Computed values

Compound  Theory  Remark  log10(k1/s⁻¹), forward step, T = 200 °C  log10(k1/s⁻¹), forward step, T = 300 °C  log10(k1/s⁻¹), forward step, T = 400 °C  log10 of the reverse rate coefficient in s⁻¹ per surface site at 300 °C, for unit coverages of the reacting species
the reaction CH2CHCHCH* → CH2CHCHC* + H* on Rh(111)  harmonic transition-state theory on r2SCAN+rVV10//rev-vdW-DF2  the same calculation in rev-vdW-DF2 missed its lab check on barriers; the slab's lower magnetic state isn't used  10.7  11.2  11.5  7.9